Simulation summary

ZnFeSi₄O₁₀ (space group No. 130) was studied in r²SCAN+U, where its nearest neighbours (Si–O) equals 1.61 Å, its nearest neighbours (Fe–O) equals 2.06 Å and its nearest neighbours (Zn–O) equals 2.08 Å.

YZrIr4 (space group F-43m) was studied in DFT-r2SCAN, where its nearest neighbours (Ir–Ir) equals 2.63 Å, its nearest neighbours (Y–Ir) equals 3.09 Å and its nearest neighbours (Zr–Ir) equals 3.09 Å.

Fr₂AmO₂F₄ (space group No. 12) was studied in DFT-r2SCAN, where its nearest neighbours (Am–O) equals 1.76 Å, its nearest neighbours (Am–F) equals 2.21 Å and its nearest neighbours (Fr–F) equals 3.13 Å.

LiBaGe2 (space group Pnma) was studied in DFT-r2SCAN, where its nearest neighbours (Ge–Ge) equals 2.47 Å, its nearest neighbours (Li–Ge) equals 2.74 Å and its nearest neighbours (Ba–Ge) equals 3.39 Å.

Within DFT-r2SCAN, Y2Fe3Si (space group P63/mmc) is found to have a nearest neighbours (Fe–Fe) of 2.56 Å, a nearest neighbours (Fe–Si) of 2.61 Å and a nearest neighbours (Y–Fe) of 3.03 Å.

Within DFT-r2SCAN, lead rhodium fluoride (Pb₂RhF₇) (space group No. 14) is found to have a nearest neighbours (Rh–F) of 1.96 Å and a nearest neighbours (Pb–F) of 2.36 Å.

Tl₂USi₄O₁₂ (space group No. 15) was studied in DFT-r2SCAN, where its nearest neighbours (Si–O) equals 1.60 Å, its nearest neighbours (U–O) equals 1.84 Å and its nearest neighbours (Tl–O) equals 2.77 Å.

Within DFT-r2SCAN, the Mg-Ag-Au compound MgAg₂Au₃ (space group No. 65) is found to have a nearest neighbours (Mg–Au) of 2.86 Å and a nearest neighbours (Ag–Au) of 2.89 Å.

the Sc-Au-Al compound Sc₃AuAl₂ (space group No. 123) was studied in DFT-r2SCAN, where its nearest neighbours (Sc–Al) equals 2.92 Å and its nearest neighbours (Sc–Au) equals 2.92 Å.

Within DFT-r2SCAN, calcium manganese germanide (Ca₂MnGe₂) (space group No. 12) is found to have a nearest neighbours (Mn–Ge) of 2.58 Å, a nearest neighbours (Ge–Ge) of 2.64 Å and a nearest neighbours (Ca–Ge) of 3.05 Å.

the Y-Ag-Zn compound Y₃Ag₅Zn₆ (space group No. 71) was studied in DFT-r2SCAN, where its nearest neighbours (Ag–Zn) equals 2.59 Å and its nearest neighbours (Y–Zn) equals 3.10 Å.

the Y-Pt-Zn compound YPt₆Zn (space group No. 123) was studied in DFT-r2SCAN, where its nearest neighbours (Pt–Pt) equals 2.73 Å, its nearest neighbours (Pt–Zn) equals 2.73 Å and its nearest neighbours (Y–Pt) equals 2.84 Å.

palladium indium sulfide (Pd₃In₂S₂) (space group No. 166) was studied in DFT-r2SCAN, where its nearest neighbours (Pd–S) equals 2.33 Å and its nearest neighbours (Pd–In) equals 2.83 Å.

Within DFT-r2SCAN, Sr₂Y₂Si₂O (space group No. 139) is found to have a nearest neighbours (Y–O) of 2.32 Å, a nearest neighbours (Sr–O) of 2.89 Å and a nearest neighbours (Y–Si) of 3.07 Å.

rubidium gold arsenide (Rb₃Au₃As₂) (space group No. 166) was studied in r²SCAN+rVV10, where its nearest neighbours (Au–As) equals 2.50 Å, its nearest neighbours (Rb–As) equals 3.38 Å and its nearest neighbours (Rb–Au) equals 3.59 Å.

Mg6Pt5Au (space group Cmmm) was studied in DFT-r2SCAN, where its nearest neighbours (Mg–Pt) equals 2.72 Å and its nearest neighbours (Mg–Au) equals 2.79 Å.